DFT results

H-terminated Ge(001)-(2×1) except at the reaction site, reaction Si3H8(g) → Si3H7* + H* (dissociative adsorption) at the two atoms of one dimer (bare Ge and bare Ge), 2.56 nm² supercell by HSE06-D3(BJ)//r2SCAN+rVV10 (remark: not checked against measurements) => adsorption energy before reaction (negative if bound) -0.85 eV, reaction energy (from the separated reactants to the product) -2.20 eV
monoclinic HfO₂(1̄11) ALD starting surface with 2.3 terminal hydroxyls and 2.3 bridging hydroxyls (OH) per nm², reaction Ni(CO)4 → Ni(CO)3* + CO (neutral ligand's displacement), 1.31 nm² supercell by HSE06-D3(BJ)//r2SCAN+rVV10 (remark: not checked against measurements) => adsorption energy before reaction (negative if bound) -0.79 eV, reaction energy (from the separated reactants to the separated products) 0.19 eV, reaction energy (from the separated reactants to the separated products, at the best site found) 0.04 eV, reaction energy (from the separated reactants to the adsorbed products, before desorption) -0.36 eV, desorption energy of the gaseous product 0.55 eV
clean Si(111) (2×2) surface with adatoms and rest atoms, etch step CHF3(g) → CF2 (on 2 Si) + F (on 1 Si) + H (on 1 Si), with the surface's Si-Si parted (CHF3 breaking its C-F bond), 1.54 nm² supercell by HSE06-D3(BJ)//r2SCAN+rVV10 (remark: not checked against measurements) => adsorption energy before reaction (negative if bound) -0.26 eV, reaction energy (from the separated reactants to the product) -2.85 eV
α-cristobalite SiO₂(101) surface with 4.9 single silanol groups/nm², reaction O-In(NMe2)2* + H2O → O-In(NMe2)(OH)* + HNMe2 (co-reactant's ligand exchange; following O-H* + In(NMe2)3 → O-In(NMe2)2* + HNMe2; the grafted In is bonded to one O and one OH of the surface), cell area 1.63 nm² by HSE06-D3(BJ)//r2SCAN+rVV10 (remark: not checked against measurements; the starting surface has a lower form) => adsorption energy before reaction (negative if bound) -0.75 eV, reaction energy (from the separated reactants to the separated products) -0.16 eV, reaction energy (from the separated reactants to the adsorbed products, before desorption) -0.94 eV, desorption energy of the gaseous product 0.78 eV
(0001) face of β-Si₃N₄ bearing 6.0 NH₂ and 6.0 NH per 100 Å², reaction N-H* + Ga(NMe2)3 → N-Ga(NMe2)2* + HNMe2 (first ligand exchange), cell area 1.50 nm² by HSE06-D3(BJ)//r2SCAN+rVV10 with a ωB97M-V cluster correction (remark: not checked against measurements) => adsorption energy before reaction (negative if bound) -1.24 eV, reaction energy (from the separated reactants to the separated products) -0.50 eV, reaction energy (from the separated reactants to the adsorbed products, before desorption) -1.70 eV, desorption energy of the gaseous product 1.20 eV
bare amorphous Al₂O₃ surface, ligand transfer O* + Hacnac → O-H* + acnac* (acnac = 4-iminopent-2-en-2-olate), which hands acnac to a top Al atom (originally bonded to 3 O), 1.11 nm² supercell by rev-vdW-DF2//r2SCAN+rVV10 (remark: not checked against measurements; one patch of a glass that a learned potential made) => adsorption energy before reaction (negative if bound) -1.95 eV, reaction energy (from the separated reactants to the product) -2.23 eV, reaction energy (from the separated reactants to the product, in the surface's lowest form found) -2.38 eV